monoclinic Y5C (C2/m); DFT-r2SCAN; density: 4.38 g/cm³; energy above competing phases: 58 meV/atom; cohesive energy: 4.85 eV/atom; states at Fermi level: 0.61 per eV per atom